DFT-r2SCAN gives yttrium on the strontium site (YSr) in Pd4SiSr (space group No. 51) (1 in 4) a ΔE_sub of -0.91 eV. DFT-r2SCAN predicts that neutral antisite palladium on the germanium sublattice (PdGe) (next to 4 Ni, 4 Pd and 1 Rh) in Ge2Ni2PdRh (space group No. 99) (24-atom cell, from the pure elements) has an E_form of 2.93 eV. DFT-PBEsol predicts that Ta substituting for W in NbW3CN3 (space group P-6m2) (1 in 9) has a ΔE_sub of -1.74 eV. DFT-HSE06 predicts that CdGeHgTe4 (space group No. 5) has a hole effective mass (harmonic mean over directions) of 0.260 m_0 and a mixing enthalpy with respect to I-42m Hg2GeTe4 and I-42m Cd2GeTe4 of 0.991 meV atom⁻¹.